DFT results

At the HSE06 level, the Ge–vacancy complex (Ge(Al)–V(N)) in AlN (charge -1, spin 1/2, about Cs symmetry, nucleus: N with 4 Al at 1.89 to 1.98 Å, 1.98 Å from the atom with the most spin, mean of 2 alike) (remark: this charge is never the stable one) shows a p-orbital spin population in the atom's PAW sphere of 0.016 electrons.
According to HSE06, the La–Ta complex (La(Zr)–Ta(Hf)) in ordered Hf0.5Zr0.5O2 [No. 7] (polar orthorhombic phase, Hf and Zr in alternate (001) planes, charge -1, spin 1/2, about C1 symmetry, nucleus: O with 1 Ta at 2.05 Å, 1 Zr at 2.15 Å and 1 Hf at 2.17 Å, 2.05 Å from the atom with the most spin) has a p-orbital spin population in the atom's PAW sphere of 0.004 electrons.